Relaxed structures from a DFT study of these cases:
- an O vacancy with added 2 H near the interface of monoclinic HfO2(001) on amorphous SiO2
- an O vacancy near the interface of monoclinic HfO2(001) on amorphous SiO2

They can include metastable forms and reference structures, such as a clean host or a free molecule. Learned potentials proposed many of the starting structures, and made any amorphous part.

A periodic cell (H2Hf50O177Si39, charge +1, net moment 1 μB), relaxed in r2SCAN:
268
Lattice="11.4649 0 0 0.1224 11.5557 0 0 0 26.6217" pbc="T T T"
O 0.528 4.096 0.037
O 10.483 1.852 0.087
O 2.874 8.66 0.072
O 7.933 8.857 0.105
O 3.444 11.336 0.089
O 1.172 6.748 0.196
O 6.128 4.18 0.29
O 2.77 2.31 0.5
O 9.641 5.309 0.532
O 0.582 9.325 0.496
O 7.446 0.279 0.594
O 5.46 7.035 0.733
Hf 5.677 11.421 0.655
Hf 3.549 6.799 0.92
Hf 9.99 9.033 0.96
Hf 0.77 2.252 1.204
Hf 7.74 4.514 1.222
Hf 9.115 0.806 1.38
Hf 4.706 3.208 1.367
Hf 2.397 10.111 1.536
Hf 0.126 5.601 1.567
O 3.597 4.923 1.742
Hf 6.814 8.017 1.667
O 1.181 0.33 1.767
O 8.294 2.709 1.795
O 5.846 9.759 1.888
O 10.626 7.375 1.999
O 5.457 1.465 2.352
O 10.119 10.711 2.389
O 0.901 3.791 2.53
O 7.737 6.187 2.454
O 3.279 8.371 2.555
O 10.803 1.767 2.728
O 8.605 8.689 2.72
O 6.284 4.044 2.812
O 1.656 6.291 2.824
O 3.833 10.978 2.796
O 3.528 2.872 3.219
O 10.318 5.136 3.228
O 8.121 0.572 3.263
O 1.229 9.751 3.261
O 5.871 7.6 3.481
Hf 0.203 0.02 3.635
Hf 7.131 2.311 3.662
Hf 2.61 4.641 3.682
Hf 9.488 6.988 3.698
Hf 4.826 9.371 3.743
Hf 3.965 1.077 4.015
Hf 10.848 3.373 4.135
Hf 1.761 7.953 4.112
Hf 8.657 10.324 4.079
Hf 6.309 5.713 4.155
O 1.925 0.808 4.403
O 8.843 3.049 4.502
O 4.311 5.411 4.471
O 6.645 10.038 4.469
O 11.217 7.576 4.566
O 5.854 1.342 5.025
O 10.534 10.569 5.038
O 1.294 3.657 5.091
O 8.212 5.946 5.113
O 3.632 8.273 5.151
O 11.134 1.486 5.328
O 6.591 3.813 5.376
O 2.051 6.099 5.416
O 8.94 8.405 5.38
O 4.375 10.742 5.377
O 3.581 2.078 5.893
O 1.354 8.996 5.919
O 8.266 11.335 5.909
O 10.485 4.399 5.956
O 5.948 6.631 6.04
Hf 1.579 1.759 6.265
Hf 8.473 4.072 6.329
Hf 10.844 8.636 6.334
Hf 6.282 10.97 6.302
Hf 3.916 6.385 6.362
Hf 9.894 0.432 6.685
Hf 5.305 2.787 6.681
Hf 3.096 9.672 6.738
Hf 0.762 5.082 6.772
Hf 7.694 7.362 6.773
O 2.132 11.469 7.036
O 8.952 2.247 7.137
O 4.364 4.573 7.139
O 6.729 9.147 7.133
O 11.297 6.875 7.242
O 10.856 10.298 7.641
O 6.187 1.086 7.651
O 1.639 3.376 7.704
O 8.562 5.668 7.774
O 3.992 7.979 7.76
O 0.078 1.308 7.937
O 7.005 3.643 7.986
O 2.423 5.943 8.045
O 4.793 10.525 8
O 9.33 8.206 8.06
O 8.772 0.068 8.5
O 4.258 2.483 8.512
O 1.982 9.325 8.504
O 11.129 4.716 8.621
O 6.639 7.032 8.674
Hf 7.887 1.867 8.879
Hf 1.067 11.135 8.859
Hf 3.302 4.255 8.968
Hf 5.656 8.783 8.958
Hf 10.22 6.521 9.066
Hf 4.65 0.679 9.236
Hf 9.371 9.852 9.349
Hf 0.157 2.904 9.353
Hf 7.087 5.202 9.407
Hf 2.47 7.597 9.45
O 2.686 0.297 9.633
O 7.343 9.529 9.804
O 9.619 2.432 9.856
O 5.097 4.911 9.87
O 0.508 7.109 9.934
O 11.242 10.122 10.189
O 6.538 0.759 10.275
O 2.01 3.199 10.29
O 8.924 5.38 10.429
O 4.403 7.775 10.373
H 5.024 10.327 10.444
O 0.45 0.993 10.536
O 7.306 3.262 10.516
O 2.838 5.618 10.648
O 9.664 7.885 10.768
O 4.305 1.663 11.043
O 2.118 8.817 11.128
O 8.964 10.977 11.113
O 11.235 3.866 11.248
Hf 2.311 1.192 11.526
O 6.705 6.219 11.544
Hf 9.213 3.586 11.567
Hf 4.707 5.91 11.649
Hf 7.041 10.498 11.587
Hf 0.138 8.246 11.727
Hf 6.114 2.19 11.798
Hf 10.751 11.532 11.82
Hf 3.947 9.407 11.889
Hf 1.547 4.583 12.014
O 3.097 11.122 12.266
Hf 8.497 6.9 12.353
O 5.019 3.87 12.493
O 1.464 6.848 12.584
O 7.895 8.926 12.667
O 10.984 9.831 12.702
O 9.648 1.659 12.796
O 2.534 2.888 12.825
O 7.213 0.682 12.88
O 7.623 3.086 13.033
O 9.357 4.977 13.047
O 4.014 7.671 13.009
O 5.476 10.535 13.043
O 0.726 0.627 13.121
O 10.518 7.067 13.221
O 3.281 5.359 13.289
Si 3.978 3.128 13.539
O 4.77 1.61 13.583
Si 8.255 1.718 13.648
Si 2.712 6.856 13.608
H 8.158 9.147 13.58
O 0.472 4.733 13.654
Si 10.609 5.561 13.95
Si 5.021 0.068 14.222
O 1.595 9.8 14.248
O 8.046 6.883 14.329
Si 0.837 11.271 14.45
O 3.92 11.016 15.039
O 10.785 11.024 15.034
O 3.854 3.489 15.062
O 2.297 7.39 15.079
O 8.2 1.679 15.267
O 6.133 0.249 15.367
O 8.955 9.079 15.392
O 10.379 5.335 15.534
Si 1.604 8.79 15.534
O 1.525 0.403 15.693
Si 8.23 7.625 15.737
O 11.514 8.641 15.94
Si 10.323 9.757 15.952
Si 6.881 1.39 16.228
Si 2.911 11.123 16.29
O 5.994 2.748 16.401
O 6.786 7.855 16.392
Si 4.601 3.593 16.479
O 4.78 5.176 16.73
O 2.443 9.601 16.673
O 9.077 6.929 16.949
Si 10.27 5.841 17.07
O 10.091 10.262 17.447
O 3.448 0.345 17.526
O 3.545 2.998 17.531
O 0.193 6.529 17.527
O 4.59 7.716 17.637
O 7.19 0.788 17.692
Si 6.101 8.319 17.77
O 6.336 9.907 17.837
Si 4.226 6.151 17.908
O 2.651 5.984 18.121
O 9.995 4.703 18.225
Si 3.086 1.7 18.36
O 1.506 1.701 18.651
Si 7.021 11.088 18.711
Si 1.222 6.344 18.758
Si 10.036 10.566 19.026
O 5.027 5.651 19.218
O 6.683 7.698 19.163
O 10.755 0.348 19.333
O 8.453 10.707 19.384
O 1.326 7.699 19.612
O 3.966 1.73 19.694
Si 10.711 4.368 19.68
O 0.667 5.15 19.695
Si 0.375 1.449 19.79
O 10.994 2.808 19.936
O 10.744 9.368 19.859
O 5.919 11.373 19.852
Si 6.175 6.433 20.037
O 7.421 5.465 20.318
O 1.812 10.114 20.428
Si 0.717 8.908 20.467
Si 4.807 0.781 20.685
O 9.821 4.846 20.947
O 1.156 0.987 21.154
O 5.835 1.703 21.509
O 5.479 6.823 21.458
O 3.782 11.545 21.549
Si 8.347 5.006 21.562
Si 2.177 11.233 21.56
O 5.228 4.195 21.956
O 0.52 8.482 22.023
O 7.753 3.585 22.137
Si 6.248 2.999 22.358
Si 5.036 5.699 22.539
O 8.307 6.175 22.711
O 1.686 10.612 22.998
O 3.542 5.832 23.075
Si 0.724 9.33 23.386
O 5.993 5.824 23.84
O 6.053 2.488 23.893
O 10.755 9.804 23.942
Si 7.385 6.593 23.996
O 10.122 0.703 24.312
O 1.692 4.71 24.341
O 7.112 8.16 24.254
O 11.24 2.989 24.398
Si 3.209 5.189 24.534
O 8.263 10.421 24.488
O 3.522 1.433 24.575
O 1.323 8.406 24.573
O 10.685 5.501 24.749
Si 9.794 10.77 24.787
Si 4.796 2.441 24.884
O 4.118 3.896 24.919
Si 0.322 4.368 25.047
Si 11.085 1.616 25.187
O 8.12 6.019 25.332
Si 7.264 9.415 25.283
O 1.117 1.071 25.662
O 3.449 6.238 25.683
O 5.929 10.196 25.708
Si 9.671 6.217 25.776
Si 2.751 1.101 25.965
O 10.127 7.728 26
Si 1.374 8.229 26.173
O 5.205 1.842 26.358
O 9.964 10.778 26.408

A periodic cell (H2Hf50O177Si39, charge -1, net moment 1 μB), relaxed in r2SCAN:
268
Lattice="11.4649 0 0 0.1224 11.5557 0 0 0 26.6217" pbc="T T T"
O 10.487 1.848 0.099
O 0.522 4.096 0.052
O 2.869 8.66 0.084
O 7.929 8.853 0.114
O 3.445 11.337 0.083
O 1.161 6.745 0.2
O 6.146 4.185 0.298
O 2.765 2.314 0.502
O 9.637 5.313 0.531
O 0.577 9.325 0.509
O 7.444 0.271 0.612
O 5.446 7.04 0.749
Hf 5.669 11.424 0.702
Hf 3.538 6.801 0.96
Hf 9.985 9.033 0.985
Hf 0.769 2.251 1.227
Hf 7.75 4.51 1.247
Hf 9.112 0.804 1.404
Hf 4.723 3.214 1.392
Hf 0.124 5.601 1.593
Hf 2.4 10.115 1.551
O 3.606 4.918 1.744
Hf 6.814 8.003 1.688
O 1.184 0.332 1.763
O 8.303 2.705 1.8
O 5.859 9.751 1.893
O 10.622 7.372 2
O 5.465 1.46 2.352
O 10.121 10.706 2.389
O 0.906 3.789 2.544
O 7.739 6.183 2.464
O 3.285 8.373 2.558
O 10.804 1.764 2.735
O 8.607 8.685 2.727
O 6.288 4.037 2.821
O 1.676 6.29 2.815
O 3.856 10.985 2.769
O 3.545 2.877 3.227
O 10.321 5.138 3.232
O 8.132 0.575 3.279
O 1.241 9.757 3.263
O 5.876 7.598 3.495
Hf 0.208 0.025 3.656
Hf 7.143 2.316 3.696
Hf 2.616 4.641 3.708
Hf 9.484 6.992 3.728
Hf 4.832 9.374 3.757
Hf 3.972 1.075 4.033
Hf 1.767 7.954 4.135
Hf 8.659 10.319 4.107
Hf 10.854 3.375 4.164
Hf 6.315 5.709 4.19
O 1.933 0.814 4.391
O 8.85 3.06 4.502
O 4.317 5.41 4.475
O 6.648 10.037 4.466
O 11.221 7.574 4.561
O 5.861 1.347 5.022
O 10.543 10.579 5.033
O 1.309 3.661 5.098
O 8.218 5.954 5.12
O 3.643 8.274 5.151
O 11.149 1.495 5.327
O 4.372 10.751 5.347
O 6.603 3.812 5.384
O 2.06 6.103 5.415
O 8.945 8.413 5.383
O 3.591 2.067 5.899
O 1.357 8.993 5.904
O 8.272 11.32 5.922
O 10.495 4.404 5.958
O 5.949 6.613 6.059
Hf 1.588 1.755 6.288
Hf 6.276 10.96 6.325
Hf 8.475 4.087 6.363
Hf 3.92 6.38 6.397
Hf 10.847 8.632 6.355
Hf 9.895 0.444 6.705
Hf 5.317 2.779 6.713
Hf 0.774 5.08 6.802
Hf 7.674 7.387 6.832
Hf 3.105 9.671 6.752
O 2.12 11.459 7.011
O 8.966 2.262 7.123
O 4.366 4.558 7.14
O 6.699 9.145 7.135
O 11.314 6.871 7.237
O 6.214 1.078 7.639
O 10.861 10.299 7.626
O 1.652 3.361 7.706
O 8.566 5.672 7.779
O 3.993 7.989 7.753
O 0.087 1.307 7.935
O 4.791 10.559 7.93
O 7.014 3.647 7.995
O 2.443 5.926 8.043
O 9.35 8.208 8.041
O 8.823 0.106 8.504
O 4.285 2.459 8.525
O 1.945 9.309 8.469
O 11.146 4.707 8.619
O 6.661 7.054 8.717
Hf 7.9 1.889 8.908
Hf 1.071 11.125 8.863
Hf 3.31 4.22 8.995
Hf 10.222 6.522 9.085
Hf 5.603 8.823 9.068
Hf 4.691 0.634 9.257
Hf 0.154 2.893 9.374
Hf 9.369 9.862 9.354
Hf 7.089 5.223 9.458
Hf 2.486 7.594 9.451
O 2.681 0.329 9.594
O 7.375 9.61 9.712
O 9.632 2.441 9.865
O 5.106 4.827 9.876
O 0.526 7.07 9.922
H 4.075 9.771 9.915
O 6.587 0.834 10.235
O 11.263 10.117 10.187
O 2.012 3.141 10.294
O 4.381 7.492 10.322
O 8.966 5.364 10.413
O 0.443 0.981 10.54
O 7.332 3.285 10.543
O 2.804 5.523 10.657
O 9.697 7.891 10.726
O 4.313 1.632 11.055
O 2.098 8.774 11.122
O 8.988 10.971 11.117
H 5.754 9.007 11.164
O 11.25 3.857 11.265
Hf 2.314 1.188 11.506
O 6.718 6.141 11.536
Hf 9.211 3.615 11.594
Hf 4.705 5.882 11.635
Hf 7.081 10.389 11.636
Hf 0.133 8.214 11.71
Hf 6.133 2.159 11.789
Hf 3.944 9.423 11.777
Hf 10.762 11.505 11.829
Hf 1.552 4.554 12.047
O 3.063 11.096 12.233
Hf 8.442 7.018 12.409
O 5.024 3.82 12.511
O 7.788 8.819 12.523
O 1.459 6.826 12.587
O 11.034 9.807 12.706
O 9.655 1.624 12.81
O 2.541 2.856 12.843
O 7.209 0.64 12.885
O 7.617 3.044 13.047
O 4.021 7.673 12.953
O 0.733 0.641 13.138
O 9.367 4.901 13.117
O 5.452 10.484 13.059
O 10.502 7.039 13.198
O 3.293 5.358 13.299
Si 3.995 3.07 13.539
O 4.776 1.562 13.598
Si 8.257 1.674 13.64
Si 2.736 6.865 13.573
O 0.486 4.733 13.694
Si 10.604 5.548 13.958
Si 5.03 0.017 14.218
O 1.618 9.822 14.266
O 8.092 6.867 14.401
Si 0.845 11.28 14.456
O 10.796 11.018 15.039
O 3.857 3.453 15.063
O 2.332 7.401 15.058
O 3.919 11.016 15.063
O 8.199 1.647 15.269
O 6.129 0.208 15.384
Si 1.624 8.786 15.521
O 10.417 5.371 15.567
O 8.963 9.104 15.563
O 1.521 0.404 15.722
Si 8.242 7.647 15.779
O 11.536 8.627 15.934
Si 10.363 9.765 15.985
Si 6.882 1.355 16.217
Si 2.906 11.108 16.298
O 5.99 2.711 16.423
O 6.778 7.842 16.42
Si 4.597 3.557 16.476
O 4.772 5.14 16.747
O 2.446 9.586 16.688
O 9.05 6.909 17.014
Si 10.27 5.857 17.094
O 3.537 2.97 17.538
O 10.265 10.332 17.485
O 3.434 0.312 17.559
O 0.175 6.569 17.59
O 7.202 0.766 17.693
O 4.576 7.691 17.653
Si 6.083 8.307 17.78
Si 4.217 6.125 17.911
O 6.302 9.897 17.868
O 2.641 5.963 18.136
O 10.028 4.695 18.249
Si 3.087 1.675 18.372
O 1.51 1.684 18.696
Si 7.036 11.069 18.707
Si 1.228 6.364 18.786
Si 10.079 10.576 19.053
O 5.014 5.633 19.231
O 6.658 7.697 19.186
O 8.478 10.665 19.352
O 10.742 0.369 19.464
O 1.381 7.719 19.639
O 3.982 1.712 19.701
Si 10.728 4.387 19.709
O 0.672 5.188 19.75
Si 0.394 1.463 19.854
O 10.773 9.37 19.894
O 5.968 11.375 19.882
O 11.036 2.835 19.998
Si 6.155 6.426 20.047
O 7.405 5.461 20.33
Si 0.752 8.921 20.488
O 1.835 10.14 20.454
Si 4.837 0.779 20.694
O 9.813 4.861 20.963
O 1.199 1.011 21.211
O 5.854 1.719 21.515
O 5.459 6.819 21.468
Si 8.339 5.024 21.574
Si 2.211 11.245 21.595
O 3.82 11.544 21.574
O 5.217 4.197 21.978
O 0.559 8.488 22.043
O 7.75 3.607 22.164
Si 6.248 3.009 22.379
Si 5.027 5.702 22.56
O 8.296 6.207 22.706
O 1.721 10.613 23.027
O 3.535 5.84 23.1
Si 0.742 9.339 23.407
O 5.996 5.832 23.848
O 6.054 2.488 23.908
O 10.767 9.823 23.934
Si 7.382 6.615 24.004
O 10.116 0.708 24.323
O 7.092 8.176 24.264
O 11.232 2.992 24.413
O 1.694 4.698 24.359
O 8.269 10.413 24.492
O 3.524 1.446 24.584
Si 3.206 5.194 24.562
O 1.323 8.408 24.591
O 10.691 5.507 24.755
Si 9.797 10.77 24.798
Si 4.799 2.447 24.906
O 4.131 3.907 24.923
Si 0.32 4.369 25.067
Si 11.084 1.615 25.202
O 8.13 6.034 25.323
Si 7.258 9.427 25.305
O 1.119 1.063 25.649
O 3.441 6.244 25.707
O 5.929 10.217 25.721
Si 9.677 6.228 25.784
Si 2.748 1.104 25.974
O 10.128 7.74 25.997
Si 1.369 8.229 26.194
O 5.208 1.851 26.373
O 9.968 10.772 26.412

A periodic cell (H2Hf50O177Si39, charge -2), relaxed in r2SCAN:
268
Lattice="11.4649 0 0 0.1224 11.5557 0 0 0 26.6217" pbc="T T T"
O 10.494 1.839 0.099
O 0.52 4.093 0.052
O 2.867 8.656 0.076
O 7.929 8.845 0.11
O 3.45 11.334 0.072
O 1.155 6.74 0.191
O 6.161 4.184 0.298
O 2.762 2.312 0.491
O 9.636 5.312 0.522
O 0.575 9.323 0.502
O 7.443 0.264 0.613
O 5.441 7.041 0.744
Hf 5.666 11.42 0.721
Hf 3.535 6.799 0.969
Hf 9.985 9.03 0.99
Hf 0.772 2.248 1.233
Hf 7.76 4.502 1.257
Hf 9.111 0.799 1.411
Hf 4.736 3.212 1.399
Hf 2.405 10.113 1.546
Hf 0.126 5.598 1.598
O 3.618 4.912 1.737
Hf 6.816 7.988 1.693
O 1.191 0.33 1.755
O 8.313 2.698 1.8
O 5.87 9.742 1.89
O 10.623 7.367 1.994
O 5.473 1.453 2.351
O 10.124 10.698 2.381
O 0.911 3.785 2.543
O 7.743 6.176 2.464
O 3.291 8.371 2.546
O 10.81 1.757 2.734
O 8.609 8.677 2.723
O 3.871 10.983 2.748
O 6.294 4.025 2.822
O 1.69 6.284 2.799
O 3.548 2.87 3.217
O 10.324 5.132 3.226
O 1.243 9.752 3.244
O 8.136 0.571 3.279
O 5.877 7.588 3.491
Hf 0.215 0.021 3.659
Hf 7.148 2.312 3.713
Hf 2.622 4.635 3.712
Hf 9.486 6.989 3.738
Hf 4.838 9.369 3.756
Hf 3.978 1.07 4.037
Hf 1.772 7.951 4.131
Hf 8.661 10.311 4.114
Hf 10.861 3.372 4.175
Hf 6.32 5.699 4.204
O 1.941 0.801 4.387
O 8.86 3.054 4.5
O 4.323 5.395 4.472
O 6.651 10.031 4.46
O 11.227 7.563 4.554
O 5.866 1.339 5.024
O 10.547 10.582 5.022
O 1.322 3.658 5.094
O 8.226 5.95 5.116
O 3.644 8.271 5.134
O 11.161 1.494 5.325
O 4.374 10.749 5.33
O 6.611 3.801 5.387
O 2.067 6.101 5.405
O 8.956 8.413 5.377
O 3.597 2.067 5.886
O 1.355 9.011 5.867
O 8.275 11.315 5.917
O 10.507 4.401 5.956
O 5.954 6.604 6.056
Hf 1.597 1.751 6.296
Hf 6.275 10.951 6.332
Hf 8.48 4.086 6.372
Hf 3.921 6.368 6.405
Hf 10.855 8.627 6.358
Hf 9.898 0.442 6.707
Hf 5.317 2.76 6.744
Hf 3.105 9.666 6.746
Hf 0.791 5.078 6.813
Hf 7.67 7.389 6.856
O 2.137 11.467 7.017
O 8.982 2.265 7.122
O 4.385 4.55 7.146
O 6.699 9.145 7.126
O 11.331 6.867 7.226
O 6.229 1.054 7.649
O 10.862 10.301 7.612
O 1.661 3.351 7.702
O 3.987 7.986 7.719
O 8.583 5.662 7.772
O 0.097 1.3 7.935
O 4.769 10.552 7.913
O 7.025 3.637 7.997
O 2.459 5.916 8.042
O 9.368 8.201 8.028
O 1.885 9.288 8.41
O 8.832 0.108 8.496
O 4.282 2.43 8.526
O 11.163 4.703 8.617
O 6.688 7.049 8.716
Hf 7.915 1.891 8.915
Hf 1.075 11.115 8.863
Hf 3.335 4.203 9.007
Hf 10.24 6.522 9.087
Hf 5.566 8.836 9.099
Hf 4.728 0.562 9.299
Hf 0.166 2.887 9.379
Hf 2.521 7.635 9.449
Hf 9.358 9.857 9.357
Hf 7.1 5.229 9.468
O 2.702 0.247 9.637
O 7.392 9.578 9.686
H 3.843 9.474 9.755
O 9.649 2.434 9.87
O 5.13 4.778 9.891
O 0.54 7.075 9.912
O 6.617 0.848 10.239
O 11.263 10.113 10.182
O 2.021 3.12 10.291
O 4.416 7.389 10.262
O 8.991 5.353 10.4
O 0.451 0.972 10.534
O 7.356 3.285 10.548
O 2.815 5.493 10.665
O 9.704 7.889 10.714
O 4.318 1.642 11.06
O 2.087 8.79 11.117
O 8.974 10.963 11.104
H 5.795 8.855 11.227
O 11.265 3.855 11.27
Hf 2.322 1.18 11.508
O 6.743 6.131 11.53
Hf 9.222 3.621 11.599
Hf 4.718 5.887 11.631
Hf 7.005 10.386 11.563
Hf 0.141 8.22 11.694
Hf 3.961 9.499 11.69
Hf 6.137 2.173 11.784
Hf 10.744 11.498 11.811
Hf 1.565 4.557 12.052
O 3.064 11.119 12.301
Hf 8.438 7.06 12.404
O 5.031 3.82 12.531
O 7.803 8.839 12.514
O 1.46 6.836 12.573
O 11.036 9.813 12.704
O 9.644 1.615 12.803
O 2.545 2.858 12.849
O 7.187 0.644 12.873
O 4.03 7.708 12.888
O 0.708 0.66 13.135
O 7.618 3.049 13.053
O 9.383 4.892 13.125
O 5.445 10.468 13.06
O 10.502 7.049 13.2
O 3.31 5.392 13.298
Si 4.001 3.058 13.541
Si 2.758 6.907 13.531
O 4.775 1.558 13.614
Si 8.243 1.665 13.624
O 0.502 4.752 13.704
Si 10.613 5.56 13.951
Si 5.025 0.002 14.207
O 1.608 9.848 14.266
O 8.091 6.867 14.406
Si 0.832 11.298 14.447
O 2.357 7.434 15.026
O 10.789 11.022 15.048
O 3.851 3.462 15.063
O 3.92 11.019 15.078
O 8.192 1.637 15.26
O 6.124 0.19 15.382
Si 1.624 8.797 15.501
O 10.424 5.383 15.567
O 8.957 9.104 15.583
O 1.512 0.422 15.717
Si 8.234 7.645 15.779
O 11.534 8.616 15.915
Si 10.367 9.758 15.978
Si 6.877 1.343 16.201
Si 2.89 11.115 16.291
O 5.983 2.699 16.422
O 6.769 7.842 16.423
Si 4.595 3.552 16.47
O 2.424 9.595 16.688
O 4.779 5.133 16.759
O 9.032 6.9 17.022
Si 10.261 5.859 17.089
O 3.534 2.971 17.537
O 10.286 10.315 17.488
O 3.409 0.309 17.568
O 0.153 6.583 17.606
O 7.201 0.761 17.684
O 4.564 7.689 17.653
Si 6.071 8.306 17.777
Si 4.205 6.122 17.907
O 6.288 9.895 17.875
O 2.626 5.962 18.122
O 10.027 4.688 18.242
Si 3.079 1.678 18.368
O 1.502 1.705 18.702
Si 7.035 11.07 18.698
Si 1.22 6.364 18.784
Si 10.082 10.571 19.048
O 4.985 5.64 19.243
O 6.642 7.696 19.187
O 8.479 10.661 19.34
O 10.739 0.368 19.461
O 1.383 7.713 19.645
O 3.976 1.714 19.699
Si 10.721 4.386 19.703
O 0.668 5.183 19.747
Si 0.387 1.465 19.854
O 10.771 9.371 19.904
O 5.975 11.385 19.881
O 11.022 2.834 20.008
Si 6.137 6.427 20.047
O 7.386 5.457 20.322
Si 0.752 8.919 20.489
O 1.835 10.137 20.451
Si 4.835 0.783 20.688
O 9.801 4.87 20.951
O 1.194 1.008 21.209
O 5.845 1.724 21.515
O 5.453 6.823 21.474
Si 8.328 5.03 21.564
Si 2.21 11.244 21.591
O 3.818 11.544 21.567
O 5.212 4.2 21.981
O 0.563 8.485 22.043
O 7.745 3.611 22.159
Si 6.243 3.013 22.381
Si 5.022 5.705 22.566
O 8.285 6.217 22.69
O 1.721 10.611 23.023
O 3.531 5.842 23.105
Si 0.741 9.338 23.407
O 5.997 5.834 23.849
O 6.058 2.49 23.908
O 10.764 9.825 23.923
Si 7.381 6.623 23.998
O 10.113 0.707 24.322
O 7.085 8.181 24.26
O 11.23 2.987 24.414
O 1.696 4.686 24.358
O 8.267 10.41 24.489
O 3.53 1.448 24.58
Si 3.204 5.192 24.568
O 1.322 8.407 24.588
O 10.696 5.504 24.75
Si 9.795 10.767 24.797
Si 4.803 2.447 24.911
O 4.138 3.909 24.918
Si 0.319 4.363 25.07
Si 11.087 1.608 25.203
O 8.139 6.038 25.304
Si 7.255 9.428 25.311
O 1.122 1.05 25.629
O 3.435 6.243 25.709
O 5.928 10.22 25.723
Si 9.682 6.229 25.779
Si 2.749 1.101 25.968
O 10.131 7.742 25.987
Si 1.366 8.225 26.193
O 5.213 1.853 26.375
O 9.968 10.766 26.407
